| Crystal | Symmetry | Case | Functional | Remark | Computed energy gap [eV] | expt. |
|---|---|---|---|---|---|---|
| TaNi2Al | Fm-3m | (110) surface, 10.5 Å film | HSEsol+SOC | - | 0.0 | bulk TaNi2Al (Heusler, Fm-3m): band gap 0 eV (a metal, no gap) |
| MgCd2SSe2 | Imm2 | (100) surface, 12.6 Å film | hybrid DFT (HSE06) | - | 2.7 | - |
| TaIr5 | Cmmm | (100) surface, 5.8 Å film | hybrid DFT (HSE06) | - | 0.0 | - |
| KBaHgBi | F-43m | - | DD-r²SCANH | doubtful: the k-points may have missed a band edge, or a crossing of bands | 1.3 | - |
| Bi2 Cs2 O5 | P1, No. 1 | - | DFT-PBEsol | - | 1.4 | - |
| Al4 Au1 Sc5(101) | P4/mmm, No. 123 | 9.9 Å thin film | DFT-PBEsol | - | 0.0 | - |
| Cu2FeSnS4 | I-42m | (100) surface, 8.1 Å film | DFT (r2SCAN) | not the ground state | 0.0 | bulk Cu2FeSnS4 (I-42m): band gap 1.3 eV |
| In2Al3N5 | C2 | (100) surface, 7.3 Å film | hybrid DFT (HSE06) | - | 1.5 | - |
| Cu1 Mg6 Pd2 | P-3m1, No. 164 | - | HSE12s | - | 0.0 | - |
| LiN3 (lithium azide) | R-3m, No. 166 | (11-20) slab, 4.9 Å thin film | sX-LDA | - | 4.5 | - |
| Al4 Au1 Cu1 Sc6 | I4/mmm, No. 139 | - | hybrid DFT (HSE06) | - | 0.0 | - |
| Al8 Co3 Cu2(110) | Cmmm, No. 65 | 13.1 Å thin film | hybrid DFT (HSE06) | - | 0.0 | - |
| Al1 Au1(100) | I4/mcm, No. 140 | 13.1 Å thin film | DFT-PBEsol | - | 0.0 | bulk Al1 Au1 (phase not stated): band gap 0 eV (metallic, no gap) |
| GaAl3PSb3 | R3m | (11-20) surface, 4.2 Å film | DFT (r2SCAN) | - | 1.9 | - |
| Bi1 Mg2 Pd1 | P4/mmm, No. 123 | - | hybrid DFT (HSE06) | - | 0.0 | - |
| Au8 In1 | I4/mmm, No. 139 | - | r²SCAN+rVV10+SOC | - | 0.0 | - |